First-principles data

Formula; System; Functional; Remark; Result
amorphous InGaZnO_x (In/Ga/Zn molar ratio 3/2/1); "O atom (bonded to 2 In and 1 Ga; to 3 In and 1 Ga without the defect; 3.43 Å from the defect) at an O vacancy holding two H (charge +2; as one H on metal and a hydroxyl; the missing O was bonded to 2 In, 1 Ga and 1 Zn; nearest metals Zn at 1.8 Å, Ga at 1.9 Å, In at 2.8 Å, In at 2.8 Å and In at 3.2 Å)"; r2SCAN; "such values missed their lab check; a learned potential made the glass"; "oxygen-17 quadrupolar coupling C_Q 2.65 MHz; electric-field-gradient (EFG) asymmetry η 0.64"
amorphous oxide of In and Ga in the atomic ratio 1:5; "O atom (neighbours Ga at 1.87 Å (which has 3 O), Ga at 1.89 Å (5 O), In at 2.03 Å (5 O); 2.7 Å from the defect) at an O vacancy holding two H (charge 0; as two H on metals; the missing O was bonded to 3 Ga; nearest metals Ga at 1.9 Å, Ga at 1.9 Å, Ga at 2.1 Å, Ga at 3.1 Å and Ga at 3.6 Å)"; LAK on r²SCAN geometries; "such values missed their lab check; a learned potential made the glass"; "oxygen-17 quadrupolar coupling C_Q 4.39 MHz; electric-field-gradient (EFG) asymmetry η 0.84"
amorphous InGaZnO_x (In/Ga/Zn molar ratio 1/2/1); "O atom (bonded to 1 In and 2 Ga; 2.82 Å from the defect) at an O vacancy holding one H (charge -1; as H on metal; the missing O was bonded to 1 In, 1 Ga and 1 Zn; nearest metals Zn at 1.7 Å, Ga at 1.9 Å, In at 2.6 Å, Ga at 3.0 Å and Ga at 3.4 Å)"; HSE06 on r²SCAN geometries; "such values missed their lab check; a learned potential made the glass; it may ionize in a larger cell; metals trap two of the electrons, and in HSE06 such forms are almost never as stable as charge +1"; oxygen-17 quadrupolar coupling C_Q 5.57 MHz
amorphous In-Ga oxide (In:Ga = 2:1); "O atom (bonded to 3 In; 3.07 Å from the defect) at interstitial H (charge +1; as a hydroxyl; nearest metals In at 2.5 Å, In at 2.5 Å, In at 2.6 Å, In at 2.9 Å and Ga at 3.0 Å)"; r2SCAN; "such values missed their lab check; a learned potential made the glass"; "oxygen-17 quadrupolar coupling C_Q 2.71 MHz; electric-field-gradient (EFG) asymmetry η 0.70"
amorphous oxide of Ga and Zn in the atomic ratio 1:1; "O atom (bonded to 2 Ga and 1 Zn; 3.54 Å from the defect) at interstitial H (charge -1; as H on metal; nearest metals Zn at 1.6 Å, Zn at 2.2 Å, Zn at 2.4 Å, Zn at 2.8 Å and Ga at 2.8 Å)"; HSE06 on r²SCAN geometries; "such values missed their lab check; a learned potential made the glass; usually not the lowest form at this charge; includes a lasting rearrangement of the glass"; oxygen-17 quadrupolar coupling C_Q 4.32 MHz
amorphous oxide of Ga and Zn in the atomic ratio 2:1; O atom (bonded to 3 Ga at 1.82 to 2.19 Å), pristine, quenched model 4; r²SCAN with semicore states; "such values missed their lab check; a learned potential made the glass"; oxygen-17 quadrupolar coupling C_Q 5.62 MHz
amorphous InGaZnO_x (In/Ga/Zn molar ratio 1/1/2); "O atom (bonded to 1 In, 1 Ga and 1 Zn; 2.91 Å from the defect) at an O vacancy holding one H (charge -1; as H on metal; the missing O was bonded to 1 In, 1 Ga and 1 Zn; nearest metals Ga at 1.7 Å, In at 2.2 Å, Zn at 2.4 Å, Zn at 3.1 Å and Zn at 3.2 Å)"; LAK on r²SCAN geometries; "such values missed their lab check; a learned potential made the glass; it may ionize in a larger cell; metals trap two of the electrons, and in HSE06 such forms are almost never as stable as charge +1"; oxygen-17 quadrupolar coupling C_Q 5.12 MHz
amorphous oxide of In and Zn in the atomic ratio 1:5; O atom (bonded to 4 Zn at 1.94 to 2.05 Å), pristine, quenched model 4; LAK on r²SCAN geometries; "such values missed their lab check; a learned potential made the glass"; oxygen-17 quadrupolar coupling C_Q 4.09 MHz
amorphous In-Zn oxide (In:Zn = 1:2); "O atom (bonded to 3 In and 1 Zn; 3.06 Å from the defect) at two interstitial H from a split H2 (charge 0; as one H on metal and a hydroxyl; the metals nearest to either H are Zn at 1.6 Å, Zn at 2.4 Å, Zn at 2.4 Å, Zn at 2.5 Å and In at 2.6 Å)"; r2SCAN; "such values missed their lab check; a learned potential made the glass"; "oxygen-17 quadrupolar coupling C_Q 2.59 MHz; electric-field-gradient (EFG) asymmetry η 0.76"
amorphous InGaZnO_x (In/Ga/Zn molar ratio 5/1/6); "O atom (bonded to 2 In and 2 Zn; 2.91 Å from the defect) at an O vacancy holding one H (charge +1; as H on metal; the missing O was bonded to 4 Zn; nearest metals Zn at 1.9 Å, Zn at 1.9 Å, Zn at 1.9 Å, Zn at 2.2 Å and Ga at 3.4 Å)"; HSE06 on r²SCAN geometries; "such values missed their lab check; a learned potential made the glass"; oxygen-17 quadrupolar coupling C_Q -2.03 MHz
amorphous InGaZnO_x (In/Ga/Zn molar ratio 2/1/3); "O atom (bonded to 3 In and 1 Zn; to 3 In without the defect; 3.62 Å from the defect) at an O vacancy holding two H (charge +2; as one H on metal and a hydroxyl; the missing O was bonded to 2 In and 2 Zn; nearest metals In at 2.1 Å, In at 2.2 Å, Zn at 2.6 Å, Zn at 3.1 Å and Zn at 3.2 Å)"; r2SCAN; "such values missed their lab check; a learned potential made the glass"; "oxygen-17 quadrupolar coupling C_Q 1.16 MHz; electric-field-gradient (EFG) asymmetry η 0.44"
amorphous oxide of In and Ga in the atomic ratio 1:1; "O atom (bonded to 1 In and 2 Ga; 3.40 Å from the defect) at interstitial H (charge +1; as a hydroxyl; nearest metals In at 2.5 Å, In at 2.6 Å, In at 2.7 Å, Ga at 2.8 Å and Ga at 2.8 Å)"; HSE06 on r²SCAN geometries; "such values missed their lab check; a learned potential made the glass; includes a lasting rearrangement of the glass"; oxygen-17 quadrupolar coupling C_Q 4.40 MHz
amorphous In2O3; "O atom (bonded to 3 In; 3.68 Å from the defect) at interstitial H (charge -1; as a hydroxyl; nearest metals In at 2.5 Å, In at 2.7 Å, In at 2.9 Å, In at 2.9 Å and In at 3.1 Å)"; LAK on r²SCAN geometries; "such values missed their lab check; a learned potential made the glass; the structure isn't a minimum in HSE06; it may ionize in a larger cell; metals trap two of the electrons, and in HSE06 such forms are almost never as stable as charge +1"; oxygen-17 quadrupolar coupling C_Q 5.14 MHz
amorphous oxide of Ga and Zn in the atomic ratio 1:2; "O atom (bonded to 1 Ga and 3 Zn; to 1 Ga and 2 Zn without the defect; 3.88 Å from the defect) at an O vacancy holding two H (charge +2; as one H on metal and a hydroxyl; the missing O was bonded to 1 Ga and 3 Zn; nearest metals Ga at 1.7 Å, Zn at 2.3 Å, Zn at 2.8 Å, Zn at 3.0 Å and Zn at 3.4 Å)"; r2SCAN; "such values missed their lab check; a learned potential made the glass; the sign means little, as η is near 1"; "oxygen-17 quadrupolar coupling C_Q -2.57 MHz; electric-field-gradient (EFG) asymmetry η 0.94"
amorphous oxide of In and Zn in the atomic ratio 2:1; "O atom (bonded to 3 In and 1 Zn; 3.87 Å from the defect) at an O vacancy holding one H (charge -1; as H on metal; the missing O was bonded to 4 In; nearest metals In at 2.0 Å, In at 2.2 Å, In at 2.3 Å, In at 2.6 Å and Zn at 3.5 Å)"; HSE06 on r²SCAN geometries; "such values missed their lab check; a learned potential made the glass; it may ionize in a larger cell; metals trap two of the electrons, and in HSE06 such forms are almost never as stable as charge +1; the sign means little, as η is near 1"; oxygen-17 quadrupolar coupling C_Q -3.34 MHz
amorphous oxide of In and Ga in the atomic ratio 1:2; "O atom (bonded to 1 In and 2 Ga; 2.75 Å from the defect) at interstitial H (charge +1; as a hydroxyl; nearest metals Ga at 2.4 Å, In at 2.6 Å, In at 2.7 Å, In at 3.0 Å and Ga at 3.1 Å)"; r2SCAN; "such values missed their lab check; a learned potential made the glass"; "oxygen-17 quadrupolar coupling C_Q 6.30 MHz; electric-field-gradient (EFG) asymmetry η 0.11"